DFT results

| formula | system | functional | remark | ¹⁷O quadrupole coupling C_Q (eQV_zz/h) [MHz] | asymmetry parameter η of the electric field gradient tensor |
|---|---|---|---|---|---|
| non-crystalline InGaZnO4 | O atom (bonded to 2 In and 1 Ga; 3.07 Å from the defect) at an O vacancy (charge +2; the missing O was bonded to 1 In, 2 Ga and 1 Zn; nearest metals Ga at 2.2 Å, Ga at 2.2 Å, In at 2.3 Å, Zn at 2.7 Å and In at 3.3 Å) | r²SCAN | such values missed their lab check; a learned potential made the glass | 2.77 | 0.14 |